* one Re atom on free-standing monolayer 1H-WS2 with O in place of one S of the upper face, where it lands from above, in a periodic sheet of 81 atoms: r2SCAN+rVV10 HOMO energy relative to the vacuum level on the atom's side -4.81 eV, energy of the lowest unoccupied state referenced to the atom-side vacuum level -4.23 eV
* (10-12) hexagonal Co surface (P6_3/mmc, no. 194), unreconstructed stepped surface, (10-11) terraces with closely spaced top two planes, edge termination second lowest in PBEsol energy, with 7-fold coordinated Co as its least coordinated atom: LDA on rescaled PBEsol geometries (remark: not checked against measurements) E_vac − EF 4.93 eV; vs lab value: Co (hcp, P63/mmc): work function = 5 eV
* low-cristobalite SiO2(101) (single-silanol coverage: 4.9 nm⁻²), band of the bend of OH bonded to Hf and Si (one mode per cell) at the reacting site after the step Ga-O-H* + HfCl4 → Ga-O-HfCl3* + HCl (earlier: GaMe3 binds at O-H and loses Me as CH4, then H2O replaces the grafted group's Me with OH, releasing CH4 (twice)), simulation cell of 1.6 nm²: r2SCAN+rVV10 (remark: not checked against measurements; the product may have lower forms) IR intensity per cell from the dynamic dipole normal to the surface 34 km/mol
* a-Zr2Al2O7, reaction Al-O + HCl → Al-Cl + H-O of one molecule with one Al-O bond, product, at a typical 2.08 Å Al–O bond, attacked Al bonded to 5 O, leaving O to 2 Al and 2 Zr at 91°, 94° and 109° to the bond: r2SCAN+rVV10 (remark: a learned potential made the glass; other bonds change too; the molecule falls apart with no barrier) internuclear distance r between the attacked aluminum and the leaving oxygen 3.15 Å, Al···Cl separation of the attacked centre and the guest molecule's Cl 2.41 Å, interatomic distance between the reacting molecule's Cl and the migrating H 3.60 Å, leaving O–transferred H separation 0.98 Å
* amorphous InGaZnO4 of low density (5.24 g/cm³), O atom (of those within 4 Å) whose 1s level changes most at an O vacancy (charge 0): LAK with a full core hole on r2SCAN geometries (remark: such values missed their lab check; a learned potential made the glass; some sites aren't minima in HSE06; some sites include a lasting rearrangement of the glass) mean O K-edge absorption onset over 33 sites (cross-section threshold 0.25 Mb, 1 eV broadening, calibrated to the measured ZnO peak) 531.69 eV, lowest O K-edge XAS onset energy among 33 sites (at a cross section of 0.25 Mb, broadened by 1 eV, aligned to the experimental ZnO peak) 530.40 eV, onset energy E_onset of the O K absorption edge at 0.25 Mb (largest of 33 site values, 1 eV broadening, calibrated against the measured ZnO peak) 532.35 eV, 1σ spread in the O K-edge onset energy across 33 sites 0.51 eV, site-averaged oxygen K-edge X-ray absorption onset for the 4 atoms bound to 1 gallium and 2 zinc (taken at 0.25 Mb after 1 eV broadening and calibration to the experimental peak of ZnO) 531.88 eV, site-averaged oxygen K-edge X-ray absorption onset for the 3 atoms bound to 1 gallium and 3 zinc (taken at 0.25 Mb after 1 eV broadening and calibration to the experimental peak of ZnO) 532.17 eV
* F replacing N near the interface of Si3N4 on the polar GaN surfaces, 3.2 Å deep in GaN, interface 1, Ga-face (0001) GaN/Si3N4: DFT-r2SCAN (remark: one site in one model; the same calculation in HSE06 missed its lab check) +2/0 CTL relative to the GaN VBM 1.94 eV
* amorphous ternary oxide containing gallium and zinc in a mole ratio of 5 to 1, Zn atom (bonded to 6 O at 2.05 to 2.42 Å), quenched sample no. 6, free of defects: DFT-r2SCAN (remark: such values missed their lab check; a learned potential made the glass) zinc-67 quadrupolar coupling C_Q 10.7 MHz, electric-field-gradient (EFG) asymmetry η 0.74
* O3 on Ir(111) in the presence of preadsorbed EtCp (1.2 ligands/nm²), A = 1.61 nm²: rev-vdW-DF2 (remark: this method missed its lab check on clean surfaces; an adsorbed state may be short-lived; it may split as it lands) adsorption energy E_ads (negative = bound) -2.96 eV
* hydroxylated rutile SnO2(110) (OH_t 4.7 nm⁻², OH_br 4.7 nm⁻²), Ga atom (in CH4GaO; bonded to O and C, and to 2 O of the surface) of the adsorbed product of the step O-GaMe2* + H2O → O-GaMe(OH)* + CH4 (earlier: GaMe3 binds at O-H and loses Me as CH4), areal coverage of 0.78 per square nanometer: r2SCAN ΔSCF on r2SCAN+rVV10 geometries (remark: its lab check passed, but had no case like this; its calibration, in a metal, may not carry over; the product may have lower forms) Ga 2p3/2 binding energy (referenced to the vacuum level of the adsorbate-free surface, calibrated to one measured line) 1122.87 eV
* monoclinic HfO2 (P2_1/c, no. 14), Nb_{Hf}–Lu_{Hf} center, lowest formation energy configuration for each q: DFT-HSE06 (remark: not checked against measurements) (+/0) CTL above the VBM 0.29 eV, pressure dependence of the (+1/0) level above EV, d(ET − EV)/dP -2 meV/GPa, pressure dependence of the (+1/0) level depth below EC, d(EC − ET)/dP 3 meV/GPa
* AlP (F-43m) with 6.25% of the P atoms replaced by O (1.5×10²¹ cm⁻³), ordered doping, neutral 3m-symmetry centers, lattice parameters constrained to undoped r2SCAN values, excluding spin-orbit coupling: HSE06 on r2SCAN geometries (remark: not checked against measurements) calculated forbidden energy gap of the dopant-free host 2.284 eV
* amorphous ternary oxide containing indium and gallium in a mole ratio of 1 to 2, O atom (bonded to 1 In and 2 Ga; 3.88 Å from the defect) (the lower in shift of 2 such) at an O vacancy holding two H (charge +2; as one H on metal and a hydroxyl; the missing O was bonded to 2 Ga; nearest metals Ga at 1.8 Å, Ga at 2.0 Å, Ga at 2.7 Å, In at 3.3 Å and In at 3.5 Å): DFT-r2SCAN (remark: not checked against measurements; a learned potential made the glass; without the cell's charged background, about 0.2 eV higher per unit of positive charge; with the core hole its sign may differ) initial-state O 1s core-level binding energy shift relative to the O average in the defect-free film -0.06 eV, initial-state O 1s core-level binding energy shift relative to the same atom in the defect-free structure 0.14 eV
* cubic AlGa7As8 (F-43m, no. 216), P_{Al} center, chemically ordered alloy: DFT-r2SCAN QTAIM charge of the P atom with the defect in the +2 charge state -0.12 e, QTAIM charge of the P atom with the defect in the +1 charge state -0.04 e, QTAIM charge of the P atom with the defect in the 0 charge state 0.03 e
* 2H-MoSe2, K_{Mo} center: DFT-HSE06 (remark: this charge state isn't settled) nearest-neighbour K–Se distance, charge state -2 2.79 Å, distance of the K atom from the lattice site, charge -2 0.03 Å, nearest-neighbour K–Se distance, charge state -5 2.77 Å, distance of the K atom from the lattice site, charge -5 0.03 Å
* gaseous Rh(Me-amd)(NH2)2(CO)2, Me-amd: N,N'-dimethylacetamidinate: ωB97X-D3(BJ) permanent electric dipole moment (μ) 1.52 D
* tetragonal AlGaSb2 (P-4m2, no. 115), Cl_{Sb} center, chemically ordered alloy: DD-RSH-CAM nearest-neighbour Cl–Al distance, charge state 0 2.35 Å, distance of the Cl atom from the lattice site, charge 0 1.17 Å, nearest-neighbour Cl–Al distance, charge state -1 2.34 Å, distance of the Cl atom from the lattice site, charge -1 1.28 Å